Simulation summary

Cu2HgSiSeTe3 (Cm, no. 8) / DFT-LDA / enthalpy of formation: -0.12 eV atom⁻¹
CsAg2F3 (Immm, no. 71) / r²SCAN+D3(BJ)-ATM+SOC / mean atomic volume: 18.7 Å^3/atom